{"formula": "gaseous [BaMe2]2", "xc": "PBE0-D3(BJ)", "shortest Ba-C distance (centre to ligand) [Å]": 2.756, "longest Ba-C distance (centre to ligand) [Å]": 2.851, "intrinsic atomic orbital charge on the central Ba [e]": 1.84, "Bader charge on the central Ba [e]": 1.39, "distance between the two central atoms [Å]": 3.087}
{"formula": "gaseous BaCp2", "xc": "PBE0-D3(BJ)", "shortest Ba-C distance (centre to ligand) [Å]": 2.908, "longest Ba-C distance (centre to ligand) [Å]": 2.955, "intrinsic atomic orbital charge on the central Ba [e]": 1.93, "Bader charge on the central Ba [e]": 1.46}